DFT results

When an iron substitutional on bismuth in tellurobismuthite (bismuth(III) telluride) (chemical potentials referenced to the elemental phases) is calculated with rev-vdW-DF2 with HSE06 band edges (remark: not converged with the cell's size; not checked against measurements), the defect formation energy at mid-gap is 1.39 eV and the most stable charge state with the Fermi level at midgap is 0.00 e.
We ran LAK ΔSCF on r2SCAN geometries on a Zn atom (neighbours O at 1.95, 1.98 and 2.03 Å; H at 1.63 Å; nearest metal Zn at 3.07 Å; 1.63 Å from the defect) at an O vacancy holding one H (charge -1; as H on metal; the missing O was bonded to 1 Ga and 3 Zn; nearest metals Zn at 1.8 Å, Zn at 1.9 Å, Ga at 2.3 Å, Zn at 2.4 Å and Zn at 3.3 Å) in amorphous gallium-zinc oxide (1:2 Ga:Zn) (remark: not checked against measurements; a learned potential made the glass; metals trap two of the electrons, and in HSE06 such forms are almost never as stable as charge +1; includes a lasting rearrangement of the glass; without the cell's charged background, about 0.2 eV higher per unit of positive charge) and found that its Zn 2p core-level binding energy shift relative to the Zn average in the defect-free film is -0.15 eV.
When the reaction O-H* + ZrCl4 → O-ZrCl3* + HCl (first ligand exchange) on amorphous InGaZnO4 with a surface OH density of 6.9 nm⁻² (computational cell spanning 1.16 nm^2) is calculated with HSE06-D3(BJ)//r2SCAN+rVV10 (remark: one patch of a glass that a learned potential made), the calculated E_gap (thin slab, incl. surface states, before reaction) is 3.01 eV, the E_HOMO (slab, vs. vacuum, before reaction) is -6.69 eV and the E_LUMO of the slab vs. vacuum (before the step) is -3.68 eV.
We ran ωB97X-D3(BJ) on an intermediate of the gas-phase protolysis WH2Cp2 + PH3 → WH(PH2)Cp2 + H2 (singlet, containing the reactant's W–H bond and the product's W–P bond but no other reacting bond) and found that its W–H distance (bond broken in the reaction) is 1.68 angstrom, its MBO(W–H) for the bond broken during the reaction is 0.87, its H–P distance (bond broken in the reaction) is 2.51 angstrom, its MBO(H–P) for the bond broken during the reaction is 0.05, its d(W–P) for the bond formed by the reaction is 2.62 angstrom and its Mayer bond order of the W–P bond formed in the reaction is 0.92.
When the reaction Sn-O + H2O → Sn-OH + H-O of one molecule with one Sn-O bond in amorphous ZnSnO3 (at one 2.02 Å bond picked for a low transition state, with the attacked Sn bonded to 5 O, and the leaving O to 1 Zn and 2 Sn at angles of 117° and 141° to the bond) is calculated with r2SCAN on r2SCAN+rVV10 geometries (remark: not checked against measurements; a learned potential made the glass; other bonds change too; the search is unsure in glasses with a metal; the energy may include a settling of the glass), the energy of the pre-reaction complex relative to the gas-phase molecule and the bare glass is 0.13 eV.
We ran optB88-vdW//rev-vdW-DF2 on CHOH on EtCp-precovered Rh(111) (1.9 EtCp/nm²) (periodic surface cell of 1.57 square nanometres) (remark: the same calculation in rev-vdW-DF2 missed its lab check on clean surfaces) and found that its formation energy E_f with respect to gaseous CH4, H2O and H2 is 1.26 eV.
When a Zn atom (bonded to 4 O; 3.59 Å from the defect) at interstitial H (charge -1; as a hydroxyl; nearest metals Zn at 2.5 Å, Zn at 2.5 Å, Zn at 2.5 Å, Zn at 2.6 Å and Zn at 3.1 Å) in amorphous In-Zn oxide (In:Zn = 1:5) is calculated with r2SCAN meta-GGA (remark: such values missed their lab check; a learned potential made the glass; it may ionize in a larger cell; metals trap two of the electrons, and in HSE06 such forms are almost never as stable as charge +1), the ⁶⁷Zn quadrupole coupling constant (C_Q) is -16.6 MHz and the EFG asymmetry parameter η is 0.44.
We ran r2SCAN+rVV10 on Cu on 1L 1T-PtS2 (one adsorbed atom) (remark: may depend on the cell and k-mesh) and found that its distance to the closest S atom at the transition state for the easiest surface hop is 2.21 angstrom, its transition-state height above the clean surface's topmost atom, for the lowest-barrier hop is 1.29 angstrom, its q_Bader at the saddle point of the easiest hop is 0.52 e and its size of the adatom's Hirshfeld spin moment at the activated state of the easiest hop is 0.00 Bohr magnetons.
When Zr migration by the interstitial mechanism in hexagonal La2O3 [P-3m1] (path: the lowest for long-range travel within one plane, charge +2) is calculated with DFT (PBEsol) (remark: a rival form or path lies close; the supercell may bias an open shell's anisotropy; not checked against measurements), the minimum eigenvalue of ΔPij = Pij(saddle) − ⟨Pij(ground state)⟩, averaged over orientations, P being the elastic dipole tensor (positive for expansion) is 0.0 eV, the second-largest eigenvalue of the migration dipole tensor P_sad − ⟨Pgs⟩, ground state averaged over its orientations, positive sign for dilation is 4.0 eV and the ΔP_max, largest principal elastic dipole of the transition state after subtracting the orientation-averaged ground-state dipole (positive for dilatation of the crystal) is 25.7 eV.
We ran r2SCAN meta-GGA on a Ga atom (bonded to 5 O; 3.73 Å from the defect) at an O vacancy (charge +2; the missing O was bonded to 3 Ga; nearest metals Ga at 2.4 Å, Ga at 2.5 Å, Ga at 2.7 Å, Ga at 3.1 Å and Ga at 3.7 Å) in a-Ga2O3 (remark: not checked against measurements; a learned potential made the glass; includes a lasting rearrangement of the glass; without the cell's charged background, about 0.2 eV higher per unit of positive charge; with the core hole its sign may differ) and found that its initial-state Ga 1s binding energy relative to the average for gallium in the defect-free film is 0.45 eV and its defect-induced initial-state shift in the Ga 1s binding energy of the same atom is 0.28 eV.
We ran DD-r2SCAN on an aluminum substitutional on hafnium paired with a lanthanum substitutional on hafnium in ferroelectric orthorhombic hafnia (ground-state structure at each charge state q) (remark: not checked against measurements) and found that its lowest principal value of the elastic dipole tensor for q = -2, EF = E_VBM (positive = expansive) is 4.4 eV, its intermediate principal value of the elastic dipole tensor (positive = expansive) for charge state -2, Fermi level at the VBM is 15.6 eV and its maximum eigenvalue of the elastic dipole tensor Pij for q = -2 and EF = E_VBM (positive = expansive) is 24.8 eV.
When the first TS of HF2⁻ cleaving the Si–N bond of Si(CH3)2(NH2)–NHSiH3, a SiCN cluster, with NH4⁺ present, in aqueous solution (3 further explicit waters, etchant at 1 mol/L, its parts already together, associative path; at this point: Si-F forms) is calculated with B3LYP-D4/C-PCM, the Si–N distance to the leaving group is 1.713 angstrom, the imag. freq. (abs. value) is 61 1/cm, the silicon–fluorine separation along the forming bond is 2.563 angstrom and the entering group–reaction centre–leaving group angle is 80 °.